- Al5PSb4 [I-4], at 4.5 GPa: hybrid DFT (HSE06) (remark: doubtful) CBM effective mass 0.31 m0
- Al3In2As2Sb3 [Cm, No. 8]: optB88-vdW CBM effective mass 0.05 m0
- HfS2 [Pca21]: DFT (PBEsol) CBM effective mass 0.83 m0
- BeTiIrAl [F-43m]: DFT (r2SCAN) CBM effective mass 2.52 m0
- ScY2GaN4 [Cmmm, No. 65]: DFT (r2SCAN) CBM effective mass 0.30 m0
- Ba2ScBiO6 [R-3, No. 148], in the unit cell of Pb2ScBiO6: WC CBM effective mass 0.52 m0
- CaB2F8 [P-3m1], +1.6% biaxial strain in the (0001) plane, other dimensions held: DFT (LDA) (remark: doubtful: it relaxed to a cell whose proportions differ from the given one's by over 8%) CBM effective mass 0.97 m0
- Rb3SbF6 [R3], +2% biaxial strain in the (0001) plane: hybrid DFT (HSE06) (remark: doubtful) CBM effective mass 1.95 m0
- CsBiSSe [R3m], +0.8% biaxial strain in the (0001) plane: DFT (PBEsol) CBM effective mass 0.19 m0
- BaFeSO6 [P312]: rSCAN (remark: doubtful) CBM effective mass 3.40 m0
- Ca2SOCl2 [C2, No. 5]: r²SCAN+D3(BJ) (remark: doubtful) CBM effective mass 0.72 m0
- GaAl3N4 [C2/m]: WC CBM effective mass 0.39 m0
- Bi2Sb2Se3Te3 [P2/m]: HSE06+D3(BJ) (remark: doubtful: the gap is so narrow that the bands may be inverted) CBM effective mass 0.13 m0
- Mg3Cd2HgTe6 [Cm, No. 8], +1.5% [100] uniaxial strain: DFT (PBEsol) CBM effective mass 0.10 m0
- Kr [Im-3m, No. 229]: HSE06+D3 CBM effective mass 0.53 m0 [measured: Kr (solid, Fm-3m): electron mass 0.5 m_e (from Wannier series of methyl iodide impurity, impurity absorption spectra)]
- Zn7S3Se4 [Imm2], -1% biaxial strain in the (001) plane: DFT (PBEsol) CBM effective mass 0.12 m0